N replacing O paired with N replacing O in o-hafnium dioxide (No. 29) (charge -1, spin 1/2, on the O site with 3 Hf at a mean 2.10 Å and the O site with 4 Hf at a mean 2.18 Å, about C1 symmetry, nucleus: Hf with 6 O at 2.02 to 2.24 Å and 1 N at 2.17 Å, 2.17 Å from the atom with the most spin) was studied in r2SCAN on HSE06 geometries (remark: this charge is never the stable one; the electron may be partly the host's own; the isotropic part lacks core polarization), where its ¹⁷⁷Hf Fermi contact hyperfine interaction equals -21.2 MHz and its ¹⁷⁷Hf anisotropic hyperfine parameter b (A∥ = a + 2b) equals -0.73 MHz.
B replacing Si paired with N replacing O in hafnon (hafnium orthosilicate) (charge -1, spin 1/2, about Cs symmetry, nucleus: Hf with 7 O at 2.12 to 2.30 Å and 1 N at 2.18 Å, 2.18 Å from the atom with the most spin) was studied in HSE06 (remark: the isotropic part lacks core polarization), where its ¹⁷⁷Hf Fermi contact hyperfine interaction equals -25.7 MHz and its ¹⁷⁷Hf anisotropic hyperfine parameter b (A∥ = a + 2b) equals 1.32 MHz.